When the polar Pca2₁ phase of Hf0.5Zr0.5O2 with 6.25 cat.% Sn ((111) film, ε_xx = ε_yy = 0%, single SQS cell (Hf15Zr15Sn2O64)) is calculated with r²SCAN+rVV10, the effective coordination number (ECN) of Sn is 6.5, the average bond length of Sn is 2.115 Å, the effective coordination number (ECN) of Hf is 6.8, the average bond length of Hf is 2.132 Å, the effective coordination number (ECN) of Zr is 6.8 and the average bond length of Zr is 2.145 Å.